Calculated properties

## La2Ni4GaAl in P-3m1, #164
r2SCAN meta-GGA results
imaginary part of the interband dielectric function at 0.5 eV: 48
imaginary part of the interband dielectric function at 0.75 eV: 32
imaginary part of the interband dielectric function at 1 eV: 25
imaginary part of the interband dielectric function at 1.25 eV: 21
imaginary part of the interband dielectric function at 1.5 eV: 18
imaginary part of the interband dielectric function at 2 eV: 18

## Ca5AgIn4 in P4/mmm, #123
r2SCAN meta-GGA results
unscreened Drude ħω_p: 5.71 eV
lowest principal unscreened plasma frequency: 5.14 eV
lowest plasmon excitation energy: 10.57 eV
plasmonic quality factor −ε1/ε2 at 633 nm: 0.91
solar absorptance of an opaque sample: 31 %
T_vis of a 10 nm film: 42 %